Computed values

| crystal | symmetry | method | worst-axis resistivity scaling figure of merit ρ_0 × λ [×10⁻¹⁶ Ω m²] |
|---|---|---|---|
| Y6PtGe2Se3 | No. 12 | r²SCAN+rVV10 | 121 |